Simulation summary

Compound	Symmetry	Theory	E_f [eV atom⁻¹]
CaNiPH	P6_3mc, #186	RPA@r2SCAN	-0.57
In2B4PSb5	P3m1, #156	PBEsol	0.34
LaFePdSb2	P4/nmm, #129	PBEsol	-0.68
Nb2Mn3Au	P6_3/mmc, #194	MACE-MPA-0 (machine-learned potential)	-0.05
Mg2CdBN3	P6_3/mmc, #194	PET-OMAD-S (machine-learned potential)	-0.58
LiMg3Hf4Co6	Pm	r2SCAN	0.10
SrLa2Te2F4	I4/mmm, #139	PBEsol	-3.14
CoAu5Ga2Bi2	P3m1, #156	PBEsol	0.04